Calculated properties

1. baddeleyite-type hafnium(IV) oxide, Y incorporated on the Hf sublattice neighboring Nb incorporated on the Hf sublattice, defect charge -1, electron spin 1/2, point symmetry ~C1: PBEsol on HSE06 geometries total hafnium spin population 0.09 electrons, total niobium spin population 0.67 electrons, total oxygen spin population 0.24 electrons, total yttrium spin population 0.00 electrons
2. interstitial H near the interface of amorphous Al2O3 on monolayer WSe2, 0.4 Å into the monolayer WSe2 from interface 2, bonded to 1 O at charge +1, bonded to 2 Al at charge -1: TASK (remark: one site in one model; shallow levels aren't counted; its depth differs with its charge) stable defect charge at EF = EV of 1L-WSe₂ 1 e, most stable charge state for EF at the CBM of single-layer WSe₂ -1 e